DFT results

HSE06+D3 run on Br2 Nb1 Se2 [P-1] finished: formation energy = -0.86 eV atom⁻¹